According to r2SCAN, La2Mn3FeSi4 (space group P-4m2) has a net magnetic moment μ of 0.3 Bohr magnetons per atom.
At the r2SCAN level, the (40-3) surface of Zr2Ni2P3 (space group C2/m) (no spin) shows an E_surf of 1.4 J/m^2.
According to r2SCAN0, β-MgMoO4 (space group C2/m) has an ε_inf of 2.99, a frequency of the lowest-lying optic mode at the zone centre of 44 cm^-1 and a highest optical phonon frequency for q → 0 including the nonanalytic term of 1073 cm^-1.
At the Boltzmann equation in PET-MAD, on a structure that the potential relaxed and DFT didn't level, pseudowollastonite-type SrSiO3 (temperature: 300) shows an average lattice thermal conductivity at 300 K from the Boltzmann transport equation with a machine-learned potential of 2.55 W m⁻¹ K⁻¹, a largest principal value of the lattice thermal conductivity tensor at 300 K (machine learning interatomic potential, phonon BTE) of 2.82 W m⁻¹ K⁻¹, a lattice thermal conductivity along the least conductive direction at 300 K (BTE, machine-learned potential) of 2.41 W m⁻¹ K⁻¹, a ratio of maximum to minimum directional lattice thermal conductivity at 300 K from the Boltzmann transport equation with a machine learning interatomic potential of 1.17, an average lattice thermal conductivity without isotope scattering at 300 K from the Boltzmann transport equation with a machine-learned interatomic potential of 2.56 W m⁻¹ K⁻¹ and an average phonon broadening relative to mode frequency at 300 K from the BTE with a machine-learning force field of 2.23 %.
At the r2SCAN level, Ta2Au (space group P42/mnm, tetragonal) shows an enthalpy of formation of -0.1 eV per atom.
According to r2SCAN, AlSb(BO3)2 (space group R-3, rhombohedral) has a static relative permittivity of 25.
At the r2SCAN level, BaNdAl3O7 (space group Cmm2, orthorhombic) (remark: 4f moments left out) shows a net magnetic moment μ of 0.0 Bohr magnetons per atom.
According to a thermal average over PBEsol's bands (fitted to HSE06's, with spin-orbit coupling), Zn2SnS4 (space group I-42m, tetragonal) has a hole transport effective mass m*σ from HSE06 bands of 1.115 mₑ.
At the r2SCAN+rVV10 level, Rb2GeF6 (space group P63mc, hexagonal) shows a net magnetic moment μ of 0.0 Bohr magnetons per atom.
According to HSE06, Gd2SnSe5 (space group Pbam, orthorhombic) has a calculated Eg^dir of 0.17 eV.
According to r2SCAN+rVV10, ZnMnAl4Se8 (space group P-4) has a bulk modulus K of 44 GPa.
At the r2SCAN level, Ba2BiO4 (space group I4/mmm, tetragonal) shows a G-modulus of 48 GPa and a Young modulus of 123 GPa.
At the r2SCAN level, Sr9Cu2Zn4O14 (space group C2/m, monoclinic) shows an electronic contribution to the dielectric constant from r2SCAN of 3.92.
At the r2SCAN level, SrRh6As4 (space group P-6m2, hexagonal) shows a width of the hyperbolic energy window of 0.00 eV, a C* value in CIELAB colour space of 3, a CIELAB L* of 77, an a* of -3, a b* of 0.0 and a minimum plasma energy over polarizations of 3.00 eV.
At the r2SCAN level, the (101) surface of NbCuSi (space group Pnma) shows an E_surf of 2.3 J/m^2.
According to PBEsol, TaCo3Ga2 (space group P-3m1, trigonal) has a calculated density of 11.16 g/cm³, an E_compound − E_competing phases of 18 meV per atom and a DOS at EF of 0.26 per eV per atom.
According to r2SCAN, Sc2IrIn (space group Fm-3m, cubic) has an average volume per atom of 19 Å³/atom.
At the r2SCAN level, Ba2PdGa7 (space group P4mm, tetragonal) shows a G-modulus of 30 GPa and a Young modulus of 77 GPa.
According to Boltzmann equation in r2SCAN, rhombohedral Al4C3 (space group R-3m, rhombohedral) has a Wigner coherence term as a fraction of the total lattice thermal conductivity at 300 K (r2SCAN, Boltzmann transport) of 1.20 %, a lattice thermal conductivity anisotropy κ_max/κ_min at 300 K (r2SCAN) of 1.01, a lowest directional κL at 300 K (r2SCAN) of 28.22 W m⁻¹ K⁻¹, a mean fractional phonon linewidth ⟨Γ/ω⟩ at T = 300 K from r²SCAN of 1.2 % and a lattice thermal conductivity (κxx + κyy + κzz)/3 at 300 K (r2SCAN, BTE) of 28.42 W m⁻¹ K⁻¹.
At the r2SCAN level, a Ni2Ga(11-20) slab (space group P63/mmc, hexagonal) (no spin) shows a WF of 4.9 eV.
According to r2SCAN, UNi8 (space group I4/mmm, tetragonal) has a calculated density of 11.21 g/cm³, an E_compound − E_competing phases of 54 meV per atom, a cohesion energy of 4.83 eV per atom and a DOS at EF of 0.59 per eV per atom.
According to r2SCAN, YInN2 (space group Pna21, orthorhombic) has a calculated density of 5.76 g/cm³, an E_compound − E_competing phases of 121 meV per atom and a cohesion energy of 4.93 eV per atom.
According to HSE06, weberite-type Sm3TaO7 (space group C2221, orthorhombic) (remark: 4f levels left out) has a calculated Eg^dir of 5.40 eV and a bandgap calculated with spin–orbit coupling (SOC) of 5.01 eV.
According to Boltzmann equation in r2SCAN, with Ag's mass set to 63.5, Ag2ZrTe3 (space group C2/m, monoclinic) (temperature: 300, mass of: Ag, mass: 63.5) has an average lattice thermal conductivity at 300 K (BTE, r2SCAN) with the atomic mass of one element changed of 1.19 W m⁻¹ K⁻¹, a largest principal value of the r2SCAN BTE lattice thermal conductivity tensor at 300 K with the mass of one element artificially altered of 1.55 W m⁻¹ K⁻¹, a smallest principal component of the lattice thermal conductivity tensor at 300 K from the Boltzmann transport equation with r²SCAN and a modified mass for one element of 0.81 W m⁻¹ K⁻¹, a κ_lat anisotropy ratio (max/min) at 300 K from the r2SCAN phonon BTE with mass substitution on a single element of 1.90, an isotopically pure average lattice thermal conductivity at 300 K (r2SCAN, BTE, one element's mass changed) of 1.19 W m⁻¹ K⁻¹ and a r²SCAN BTE mode-averaged phonon linewidth normalized by frequency at 300 K with mass substitution on one element of 4.69 %.
According to r2SCAN, the (30-1) surface of Cu2B2Se3S (space group C2) has an E_surf of 0.4 J/m^2.
According to r2SCAN, SrMg3GeN4 (space group I41/a, tetragonal) has a lattice contribution to the thermal conductivity at 300 K, maximized over direction (Boltzmann equation, r2SCAN functional) of 3.78 W m⁻¹ K⁻¹.
At the r2SCANh level, LaGaTe2 (space group P21/m, monoclinic) shows a static relative permittivity of 31.
According to Boltzmann equation in the hybrid HSE06, Ca4MgZn(AsO4)4·4H2O (space group P-1, triclinic) has a coherence fraction κC/κL at 300 K (HSE06, BTE) of 22.00 %, a ratio of κL along the most conductive direction to that along the least conductive at 300 K (Boltzmann transport, HSE06) of 1.51, a lattice thermal conductivity along the least conductive direction at 300 K (BTE, HSE06) of 1.95 W m⁻¹ K⁻¹, a phonon ⟨Γ/ω⟩ at 300 K (HSE06, BTE) of 2.90 % and a directionally averaged HSE06 κL at 300 K of 2.47 W m⁻¹ K⁻¹.
At the Boltzmann equation in r2SCAN+rVV10, with Ga's mass set to 192.2 level, CuGaSnS4 (space group Imma) (temperature: 300, mass of: Ga, mass: 192.2) shows a four-phonon contribution to the total scattering rate of heat-carrying phonons at 300 K with one element's mass modified (BTE, r2SCAN) of 8.4 %, a phonon MFP at 50% κL accumulation at 300 K from the r2SCAN BTE with the atomic mass of one element modified of 108.2 nm, a lattice thermal conductivity along the a axis at 300 K from the Boltzmann transport equation in r2SCAN with the atomic mass of one element changed of 4.01 W m⁻¹ K⁻¹, a κl,b (300 K, BTE, r2SCAN, mass substitution on one element) of 3.89 W m⁻¹ K⁻¹ and a c-axis lattice thermal conductivity at 300 K from the Boltzmann transport equation in r2SCAN with the atomic mass of one element altered of 4.06 W m⁻¹ K⁻¹.
At the r2SCAN level, Mg7Ga (space group P-6m2, hexagonal) shows an enthalpy of formation of 0.0 eV per atom.
At the r2SCAN level, V8Mo4Cr (space group C2/m, monoclinic) shows a G-modulus of 46 GPa and a Young modulus of 128 GPa.
At the HSE06, intrinsic part, bands filled at 300 K level, Ta4BeAl (space group P4/mcc, tetragonal) shows a HSE06 SHC of -377 ħ/e S/cm and an unconventional spin Hall conductivity (HSE06, spin polarisation along the spin flow) of 165 ħ/e S/cm.